First-principles data

The point defect Oᵢ⁰ in hexagonal Ta₂CoAl₃ (No. 194) (36-atom cell) was studied in HSE, where its density of states within about 0.4 eV of the Fermi level equals 0.436 states/eV per atom.
Within r²SCAN, the point defect Zn_Ge in tetragonal Mn₂PtGe (No. 123) (1 in 8) is found to have a density of states within about 0.4 eV of the Fermi level of 0.525 states/eV per atom, a spin polarisation near the Fermi level of -4.05 % and a largest spin moment on one atom of 3.956 μB.
orthorhombic Mg₄As₂N (No. 69) was studied in r²SCAN, where its density of states within about 0.4 eV of the Fermi level equals 0.473 states/eV per atom.
trigonal Ti₃MoRh₂ (No. 164) was studied in HSEsol, where its density of states within about 0.4 eV of the Fermi level equals 0.284 states/eV per atom.
The point defect Hg_Cu (site 2 of 2) in tetragonal Cu₃SbSe₄ (No. 121) (1 in 12) was studied in vdW-DF-cx, where its density of states within about 0.4 eV of the Fermi level equals 0.383 states/eV per atom.
Within r²SCAN+rVV10, Co11IrPd12 (P3m1) is found to have a density of states within about 0.4 eV of the Fermi level of 0.812 states/eV per atom, a spin polarisation near the Fermi level of -61.78 % and a largest spin moment on one atom of 2.196 μB.
Within optB88-vdW, Mo substituting for Ti in TiNbSi (P31m) (1 in 9) is found to have a density of states within about 0.4 eV of the Fermi level of 0.786 states/eV per atom.
Within r²SCAN, the point defect Mn_Fe⁰ in cubic Mn₂FeAl (No. 216) (32-atom cell) is found to have a density of states within about 0.4 eV of the Fermi level of 0.806 states/eV per atom and a spin polarisation near the Fermi level of -50.10 %.
Within GGA-PBEsol, a (010)-oriented surface of orthorhombic TiCu₂ (No. 63) (11.3 Å film) is found to have a density of states within about 0.4 eV of the Fermi level of 0.676 states/eV per atom.
Within HSE, the point defect V_Sc⁰ (5-fold site) in rhombohedral Sc₈As₃PTe₃ (No. 166) (30-atom cell) (remark: doubtful: the average over energy may be far from the value at the Fermi level itself, and can even change the other way) is found to have a density of states within about 0.4 eV of the Fermi level of 0.430 states/eV per atom.
Within LDA, the point defect Rh_Cr⁰ in cubic CrFe₄Rh (No. 216) (24-atom cell) (remark: doubtful) is found to have a density of states within about 0.4 eV of the Fermi level of 1.158 states/eV per atom, a spin polarisation near the Fermi level of 13.50 %, a net spin moment of the cell of 22.56 μB and a largest spin moment on one atom of 1.862 μB.
Sb substituting for Se in 2H-TaSe2 (P63/mmc) (25% Sb) was studied in r²SCAN+D3(BJ), where its density of states within about 0.4 eV of the Fermi level equals 0.573 states/eV per atom.
Within HISS, the point defect V_Cu⁰ (site 5 of 6) in monoclinic Mg₃Cu₈Zn (No. 8) (36-atom cell) is found to have a density of states within about 0.4 eV of the Fermi level of 0.256 states/eV per atom.
Within r²SCAN, the point defect V_Sb⁰ (site 1 of 2) in monoclinic In₅AsSb₄ (No. 12) (30-atom cell) is found to have a density of states within about 0.4 eV of the Fermi level of 0.468 states/eV per atom.
Mg5AgIn4 (P4/mmm) was studied in LDA (remark: doubtful), where its density of states within about 0.4 eV of the Fermi level equals 0.343 states/eV per atom.
Within v2-sregTM, cubic TaNi₃ (No. 223) is found to have a density of states within about 0.4 eV of the Fermi level of 0.864 states/eV per atom.